DFT results

LAK with a full core hole on r2SCAN geometries predicts that an O atom (neighbours Ga at 1.80 Å (which has 4 O), Zn at 1.86 Å (4 O), Zn at 1.94 Å (4 O); 2.52 Å from the defect) at an O vacancy (charge +2; the missing O was bonded to 1 In, 1 Ga and 1 Zn; nearest metals In at 1.7 Å, Zn at 2.1 Å, Zn at 3.0 Å, Ga at 3.1 Å and Ga at 3.4 Å) in InGaZnO4 (amorphous) (broadening = 1 eV, energy calibrated to expt. ZnO peak) (remark: not checked against measurements; a learned potential made the glass; includes a lasting rearrangement of the glass) has an O K-edge absorption cross section at the 1st of 4 peaks of 1.13 Mb, an oxygen K-edge photoabsorption cross section at peak 2 of 4 of 1.12 Mb, a maximum cross-section of the 3rd of 4 peaks in the O K-edge absorption spectrum of 0.48 Mb and an O K-edge NEXAFS peak height (absolute cross section, 4th of 4 peaks) of 0.37 Mb.